DFT results

V4Cr (space group #166), +2.25% shear strain between [11-20] and [0001] / r²SCAN / average DOS within approximately ±0.2 eV of the Fermi level 1.315 states/eV per atom / strain energy 1.341 meV/atom / shear stress 1.541 GPa
MgLaAg2Ga2 (space group P-3m1) / r²SCAN / average DOS within approximately ±0.2 eV of the Fermi level 0.541 states/eV per atom
In3P2 (space group R-3m) / r²SCAN / average DOS within approximately ±0.2 eV of the Fermi level 0.217 states/eV per atom
CdHf3N4 (space group Pm-3m) / DFT-LDA / average DOS within approximately ±0.2 eV of the Fermi level 0.156 states/eV per atom
CuInSn (space group #129) / r²SCAN / average DOS within approximately ±0.2 eV of the Fermi level 0.384 states/eV per atom / directionally averaged bare plasma frequency 7.253 eV / unscreened plasma energy in the basal plane 7.388 eV / ω_p ∥ c 6.974 eV / directionally averaged resistivity–mean free path product 10.64 10⁻¹⁶ Ω m² / basal-plane ρλ 10.28 10⁻¹⁶ Ω m²
NiSi2P3 (space group #44) / optPBE-vdW / average DOS within approximately ±0.2 eV of the Fermi level 0.242 states/eV per atom
Sc3SnO (space group #221) / HISS / average DOS within approximately ±0.2 eV of the Fermi level 0.872 states/eV per atom
GaAl3AsBi3 (space group P3m1), on the lattice of GaAl3AsSb3 / r2SCAN+SOC / average DOS within approximately ±0.2 eV of the Fermi level 0.054 states/eV per atom
Hf2In2N (space group R-3m) / r2SCAN+D3(BJ)-ATM / average DOS within approximately ±0.2 eV of the Fermi level 0.356 states/eV per atom
HgGe2Sn2Te5 (space group Imm2) / GGA-PBEsol / average DOS within approximately ±0.2 eV of the Fermi level 0.295 states/eV per atom
HfZn (space group #123), on the lattice of TiZn / r2SCAN+SOC / average DOS within approximately ±0.2 eV of the Fermi level 0.623 states/eV per atom / avg. Fermi velocity v_F 5.196 10⁵ m/s / directionally averaged bare plasma frequency 5.967 eV / unscreened plasma energy in the basal plane 6.387 eV / ω_p ∥ c 5.025 eV / directionally averaged resistivity–mean free path product 8.501 10⁻¹⁶ Ω m²
Zn2ScPd3 (space group #123), on the lattice of Mg2ScPd3 / BEEF-vdW / average DOS within approximately ±0.2 eV of the Fermi level 0.465 states/eV per atom